Simulation summary

When trigonal RaTlBi intermetallic (space group P3m1) is calculated with r2SCAN+rVV10, the ab-plane effective electron mass is 0.23 m0 and the m_e* along c is 0.73 m0. When tetragonal Sc2Ti2O5S2 (space group I4/mmm) is calculated with r²SCAN, the ab-plane effective electron mass is 0.64 m0. When KInP2S7 (space group C2) is calculated with r2SCAN+rVV10, the electron effective mass at 8° from [101] is 1.4 m0, the electron effective mass along the b axis is 1.6 m0 and the conduction-band effective mass at 22° from the c axis is 6.8 m0. When RbTlSe2 (space group I4/mcm) is calculated with r2SCAN+rVV10, the ab-plane effective electron mass is 0.61 m0 and the m_e* along c is 0.22 m0. We ran r2SCAN+rVV10 on triclinic C6H14Cl2N2O2Zn (space group P-1) and found that its electron effective mass at 4° from the a axis is 4.5 m0, its conduction-band effective mass at 4° from the normal to the (001) plane is 15 m0 and its effective electron mass at 3° to the b* axis is 41 m0. When orthorhombic GaSeCl (space group Pnnm) is calculated with r2SCAN+rVV10, the m_e* along c is 0.20 m0, the electron effective mass m_e* along the a direction is 0.40 m0 and the electron effective mass along the b axis is 0.54 m0. When orthorhombic K2Ag2SiS4 (space group Fddd) is calculated with r²SCAN, the electron effective mass m_e* along the a direction is 0.28 m0, the m_e* along c is 0.37 m0 and the electron effective mass along the b axis is 0.41 m0. When Na2TbHoS4 (space group P2/m) is calculated with r²SCAN, the electron effective mass at 4° from the a axis is 0.50 m0, the electron effective mass along the b axis is 0.51 m0 and the conduction-band effective mass at 4° from the normal to the (001) plane is 0.74 m0. When RbNH2SO3 (space group Pbca) is calculated with r²SCAN, the electron effective mass m_e* along the a direction is 0.51 m0, the electron effective mass along the b axis is 0.51 m0 and the m_e* along c is 0.52 m0. When Na2LiCuF6 (space group P21/c) is calculated with r²SCAN, the electron effective mass at 4° from the a axis is 18 m0 and the conduction-band effective mass at 4° from the normal to the (001) plane is 25 m0. We ran r2SCAN+rVV10 on triclinic C2S7Cl6 (space group P-1) and found that its electron effective mass at 17° from [1−10] is 1.6 m0, its electron effective mass at 18° from [110] is 4.6 m0 and its m_e* (⊥ ab) is 29 m0. We ran r²SCAN on monoclinic K2(SH)(SeH) (space group Pm) and found that its electron effective mass at 19° from [10−1] is 0.37 m0, its electron effective mass along the b axis is 0.40 m0 and its electron effective mass at 5° from [101] is 0.51 m0. When Cs2RhCl2F4 (space group I4/mmm) is calculated with r²SCAN, the m_e* along c is 39 m0. We ran r2SCAN+rVV10 on triclinic C9H11FN2O3 (space group P-1) and found that its conduction-band effective mass at 14° from the c axis is 0.95 m0 and its electron effective mass at 5° from the a axis is 10 m0. We ran r2SCAN+rVV10 on orthorhombic K3TaPo2Se2 (space group Fmm2) and found that its electron effective mass along the b axis is 0.58 m0, its electron effective mass m_e* along the a direction is 1.4 m0 and its m_e* along c is 2.3 m0. We ran r2SCAN+rVV10 on triclinic C10H10O5Pb (space group P-1) and found that its electron effective mass at 16° from [110] is 1.2 m0, its conduction-band effective mass at 15° from the normal to the (001) plane is 2.1 m0 and its electron effective mass at 17° from [1−10] is 2.4 m0. We ran r²SCAN on SrAgScSe2S (space group Cmcm) and found that its electron effective mass m_e* along the a direction is 0.48 m0, its electron effective mass along the b axis is 1.3 m0 and its m_e* along c is 1.8 m0. We ran r²SCAN on monoclinic AgCmS2 (space group P21/c) and found that its electron effective mass along the b axis is 0.42 m0, its electron effective mass at 11° from the a axis is 0.46 m0 and its conduction-band effective mass at 11° from the normal to the (001) plane is 1.2 m0. When rhombohedral rubidium rhenium fluoride RbReF6 (space group R-3m) is calculated with r²SCAN, the ab-plane effective electron mass is 8.6 m0 and the m_e* along c is 10 m0. We ran r²SCAN on Li2Y2NpS6 (space group C2/m) and found that its electron effective mass along the b axis is 1.9 m0 and its electron effective mass m_e* along the a direction is 8.2 m0. We ran r2SCAN+rVV10 on triclinic C13H15BrNO5Re (space group P-1) and found that its electron effective mass at 20° from [110] is 8.1 m0, its electron effective mass at 15° from [1−10] is 12 m0 and its conduction-band effective mass at 21° from the c axis is 36 m0. When PbLaO2Cl (space group P21/m) is calculated with r²SCAN, the electron effective mass along the b axis is 0.62 m0, the conduction-band effective mass at 4° from the c axis is 0.87 m0 and the effective mass of electrons at an angle of 4° to the normal of the (100) plane is 4.4 m0. When monoclinic Na2CdSi2S6 (space group Cc) is calculated with r²SCAN, the effective mass of electrons at an angle of 13° to the normal of the (100) plane is 0.46 m0, the electron effective mass along the b axis is 0.63 m0 and the conduction-band effective mass at 13° from the c axis is 0.76 m0. When trigonal indium vanadium molybdenum oxide InVMo2O8 (space group P-3m1) is calculated with r2SCAN+U, the ab-plane effective electron mass is 15 m0.